According to HSE06 on r2SCAN geometries, an O atom (bonded to 4 In; 3.26 Å from the defect) at interstitial H (charge -1; as H on metal; nearest metals Zn at 1.7 Å, In at 2.0 Å, Zn at 3.0 Å, In at 3.0 Å and Zn at 3.5 Å) in In-Ga-Zn oxide (amorphous, 2:1:3 metal atomic ratio) (remark: such values missed their lab check; a learned potential made the glass; usually not the lowest form at this charge; the sign means little, as η is near 1) has a C_Q (e²qQ/h) of ¹⁷O of 1.56 MHz.
According to r²SCAN, an O atom (bonded to 2 In and 2 Zn at 1.99 to 2.26 Å) in In-Ga-Zn oxide (amorphous, 5:1:3 metal atomic ratio) (defect-free, melt-quenched sample 3) (remark: such values missed their lab check; a learned potential made the glass) has a C_Q (e²qQ/h) of ¹⁷O of -3.06 MHz and a ηQ of 0.22.
At the LAK on r2SCAN geometries level, an O atom (bonded to 2 Ga and 2 Zn; 3.01 Å from the defect) at an O vacancy (charge 0; the missing O was bonded to 3 Ga; nearest metals Ga at 1.5 Å, Ga at 1.7 Å, Ga at 2.3 Å, Ga at 3.1 Å and Zn at 3.1 Å) in In-Ga-Zn oxide (amorphous, 1:4:1 metal atomic ratio) (remark: such values missed their lab check; a learned potential made the glass) shows a C_Q (e²qQ/h) of ¹⁷O of -3.06 MHz.
According to r²SCAN, an O atom (bonded to 1 Ga and 2 Zn; 3.00 Å from the defect) at an O vacancy holding one H (charge -1; as H on metal; the missing O was bonded to 2 In and 2 Zn; nearest metals In at 1.3 Å, In at 1.7 Å, In at 2.8 Å, Zn at 3.8 Å and Ga at 3.8 Å) in In-Ga-Zn oxide (amorphous, 3:1:2 metal atomic ratio) (remark: such values missed their lab check; a learned potential made the glass; metals trap two of the electrons, and in HSE06 such forms are almost never as stable as charge +1; the sign means little, as η is near 1) has a C_Q (e²qQ/h) of ¹⁷O of 4.63 MHz and a ηQ of 0.95.
According to r2SCAN with semicore states, an O atom (bonded to 1 In, 1 Ga and 2 Zn at 1.90 to 2.23 Å) in reduced-density amorphous InGaZnO4 (ρ = 4.75 g cm⁻³) (defect-free, melt-quenched sample 2) (remark: such values missed their lab check; a learned potential made the glass) has a C_Q (e²qQ/h) of ¹⁷O of 1.98 MHz.
According to LAK on r2SCAN geometries, an O atom (bonded to 3 In and 1 Ga; 3.14 Å from the defect) at interstitial H (charge +1; as a hydroxyl; nearest metals In at 2.5 Å, In at 2.7 Å, In at 2.7 Å, In at 2.9 Å and Ga at 2.9 Å) in In-Ga-Zn oxide (amorphous, 3:2:1 metal atomic ratio) (remark: such values missed their lab check; a learned potential made the glass) has a C_Q (e²qQ/h) of ¹⁷O of -2.56 MHz.
According to r²SCAN, an O atom (bonded to 1 Ga and 3 Zn; 3.53 Å from the defect) at interstitial H (charge -1; as a hydroxyl; nearest metals Zn at 2.5 Å, Ga at 2.6 Å, Zn at 2.6 Å, Zn at 2.6 Å and Zn at 2.6 Å) in amorphous Ga-Zn oxide (Ga:Zn = 1:1) (remark: such values missed their lab check; a learned potential made the glass; it may ionize in a larger cell; metals trap two of the electrons, and in HSE06 such forms are almost never as stable as charge +1; includes a lasting rearrangement of the glass) has a C_Q (e²qQ/h) of ¹⁷O of 3.45 MHz and a ηQ of 0.85.
According to LAK on r2SCAN geometries, an O atom (bonded to 2 In and 2 Zn; 3.97 Å from the defect) at interstitial H (charge +1; as a hydroxyl; nearest metals Ga at 2.4 Å, In at 2.7 Å, Ga at 2.8 Å, In at 2.8 Å and In at 2.8 Å) in In-Ga-Zn oxide (amorphous, 4:2:3 metal atomic ratio) (remark: such values missed their lab check; a learned potential made the glass) has a C_Q (e²qQ/h) of ¹⁷O of 2.50 MHz.
According to r2SCAN with semicore states, an O atom (bonded to 2 In, 1 Ga and 1 Zn at 1.85 to 2.17 Å) in In-Ga-Zn oxide (amorphous, 2:1:1 metal atomic ratio) (defect-free, melt-quenched sample 1) (remark: such values missed their lab check; a learned potential made the glass; the sign means little, as η is near 1) has a C_Q (e²qQ/h) of ¹⁷O of 2.13 MHz.
At the r²SCAN level, an O atom (of a hydroxyl; neighbours In at 2.20 Å (which has 5 O), In at 2.22 Å (6 O), In at 2.25 Å (5 O); H at 0.971 Å; 0.97 Å from the defect) at interstitial H (charge -1; as a hydroxyl; nearest metals In at 2.4 Å, In at 2.5 Å, In at 2.5 Å, In at 2.6 Å and In at 3.1 Å) in In-Ga-Zn oxide (amorphous, 10:1:1 metal atomic ratio) (remark: such values missed their lab check; a learned potential made the glass; it may ionize in a larger cell; metals trap two of the electrons, and in HSE06 such forms are almost never as stable as charge +1; includes a lasting rearrangement of the glass) shows a C_Q (e²qQ/h) of ¹⁷O of -4.83 MHz and a ηQ of 0.34.
According to r²SCAN, an O atom (bonded to 3 Ga; 3.94 Å from the defect) at interstitial H (charge +1; as a hydroxyl; nearest metals Ga at 2.5 Å, Ga at 2.5 Å, Zn at 2.6 Å, Zn at 2.9 Å and Ga at 3.1 Å) in amorphous gallium-zinc oxide (5:1 Ga:Zn) (remark: such values missed their lab check; a learned potential made the glass) has a C_Q (e²qQ/h) of ¹⁷O of 6.04 MHz and a ηQ of 0.56.
At the LAK on r2SCAN geometries level, an O atom (bonded to 2 In and 1 Ga; 3.46 Å from the defect) at interstitial H (charge -1; as a hydroxyl; nearest metals In at 2.6 Å, Ga at 2.6 Å, In at 2.8 Å, In at 2.8 Å and In at 3.1 Å) in amorphous indium-gallium oxide (3:1 In:Ga) (remark: such values missed their lab check; a learned potential made the glass; it may ionize in a larger cell; metals trap two of the electrons, and in HSE06 such forms are almost never as stable as charge +1; includes a lasting rearrangement of the glass) shows a C_Q (e²qQ/h) of ¹⁷O of 2.51 MHz.
According to LAK on r2SCAN geometries, an O atom (bonded to 3 Ga and 1 Zn; 3.23 Å from the defect) at interstitial H (charge -1; as H on metal; nearest metals Zn at 1.7 Å, Zn at 1.8 Å, Zn at 1.9 Å, Ga at 3.1 Å and Ga at 3.5 Å) in amorphous gallium-zinc oxide (2:1 Ga:Zn) (remark: such values missed their lab check; a learned potential made the glass; usually not the lowest form at this charge; includes a lasting rearrangement of the glass) has a C_Q (e²qQ/h) of ¹⁷O of -1.88 MHz.
At the HSE06 on r2SCAN geometries level, an O atom (neighbours Zn at 2.01 Å (which has 4 O), Zn at 2.03 Å (5 O), In at 2.05 Å (4 O), In at 2.25 Å (4 O); 2.44 Å from the defect) at an O vacancy (charge 0; the missing O was bonded to 4 In; nearest metals In at 1.7 Å, In at 1.8 Å, In at 2.5 Å, Zn at 2.9 Å and In at 2.9 Å) in amorphous indium-zinc oxide (1:2 In:Zn) (remark: such values missed their lab check; a learned potential made the glass; includes a lasting rearrangement of the glass) shows a C_Q (e²qQ/h) of ¹⁷O of 3.68 MHz and a ηQ of 0.33.
According to HSE06 on r2SCAN geometries, an O atom (bonded to 2 In and 2 Zn at 1.94 to 2.40 Å) in amorphous In-Zn oxide (In:Zn = 1:3) (defect-free, quenched sample 2) (remark: such values missed their lab check; a learned potential made the glass; the sign means little, as η is near 1) has a C_Q (e²qQ/h) of ¹⁷O of -1.41 MHz.
At the HSE06 on r2SCAN geometries level, an O atom (bonded to 1 In, 2 Ga and 1 Zn; to 2 Ga and 1 Zn without the defect; 2.84 Å from the defect) at an O vacancy holding two H (charge +2; as one H on metal and a hydroxyl; the missing O was bonded to 2 Ga and 1 Zn; nearest metals Ga at 1.9 Å, Ga at 2.0 Å, Zn at 2.9 Å, Ga at 3.3 Å and Ga at 3.3 Å) in In-Ga-Zn oxide (amorphous, 1:3:2 metal atomic ratio) (remark: such values missed their lab check; a learned potential made the glass) shows a C_Q (e²qQ/h) of ¹⁷O of -3.91 MHz.
According to LAK on r2SCAN geometries, an O atom (bonded to 2 In and 1 Zn at 1.90 to 2.12 Å) in In-Ga-Zn oxide (amorphous, 1:1:4 metal atomic ratio) (defect-free, melt-quenched sample 2) (remark: such values missed their lab check; a learned potential made the glass) has a C_Q (e²qQ/h) of ¹⁷O of 4.02 MHz.
According to HSE06 on r2SCAN geometries, an O atom (bonded to 3 In and 1 Zn; 3.03 Å from the defect) (the lower in coupling of 2 such) at interstitial H (charge -1; as H on metal; nearest metals Zn at 1.7 Å, In at 1.8 Å, Zn at 3.0 Å, In at 3.2 Å and In at 3.3 Å) in amorphous indium-zinc oxide (2:1 In:Zn) (remark: such values missed their lab check; a learned potential made the glass; usually not the lowest form at this charge) has a C_Q (e²qQ/h) of ¹⁷O of 2.92 MHz.
According to r²SCAN, an O atom (bonded to 4 In; 2.92 Å from the defect) at an O vacancy (charge +2; the missing O was bonded to 4 In; nearest metals In at 2.0 Å, In at 2.4 Å, In at 2.5 Å, In at 2.7 Å and In at 3.2 Å) in In2O3 with an amorphous structure (remark: such values missed their lab check; a learned potential made the glass; includes a lasting rearrangement of the glass) has a C_Q (e²qQ/h) of ¹⁷O of 2.59 MHz and a ηQ of 0.40.
At the LAK on r2SCAN geometries level, an O atom (bonded to 1 In and 2 Ga at 1.81 to 2.13 Å) in amorphous In-Ga-Zn oxide (In:Ga:Zn = 2:2:1) (defect-free, quenched sample 6) (remark: such values missed their lab check; a learned potential made the glass) shows a C_Q (e²qQ/h) of ¹⁷O of 4.99 MHz.
At the r²SCAN level, an O atom (bonded to 3 Ga at 1.83 to 2.05 Å) in amorphous indium-gallium oxide (1:5 In:Ga) (defect-free, melt-quenched sample 1) (remark: such values missed their lab check; a learned potential made the glass) shows a C_Q (e²qQ/h) of ¹⁷O of 3.70 MHz and a ηQ of 0.67.
At the LAK on r2SCAN geometries level, an O atom (bonded to 1 In and 2 Ga; 1.59 Å from the defect) at interstitial H (charge +1; as a hydroxyl; nearest metals Ga at 2.5 Å, Ga at 2.6 Å, In at 2.7 Å, Ga at 2.7 Å and In at 2.9 Å) in amorphous indium-gallium oxide (1:2 In:Ga) (remark: such values missed their lab check; a learned potential made the glass; includes a lasting rearrangement of the glass) shows a C_Q (e²qQ/h) of ¹⁷O of 3.97 MHz.
At the r²SCAN level, an O atom (bonded to 1 In and 2 Ga; 2.85 Å from the defect) at an O vacancy holding one H (charge +1; as H on metal; the missing O was bonded to 1 In and 2 Ga; nearest metals Ga at 2.1 Å, Ga at 2.5 Å, In at 3.1 Å, Ga at 3.2 Å and Ga at 3.6 Å) in amorphous indium-gallium oxide (2:1 In:Ga) (remark: such values missed their lab check; a learned potential made the glass) shows a C_Q (e²qQ/h) of ¹⁷O of 5.64 MHz and a ηQ of 0.18.
According to HSE06 on r2SCAN geometries, an O atom (bonded to 1 Ga and 3 Zn; 2.78 Å from the defect) at interstitial H (charge -1; as a hydroxyl; nearest metals Zn at 2.4 Å, Ga at 2.4 Å, Zn at 2.4 Å, Zn at 2.7 Å and Zn at 2.7 Å) in amorphous gallium-zinc oxide (1:2 Ga:Zn) (remark: such values missed their lab check; a learned potential made the glass; metals trap two of the electrons, and in HSE06 such forms are almost never as stable as charge +1) has a C_Q (e²qQ/h) of ¹⁷O of 3.40 MHz.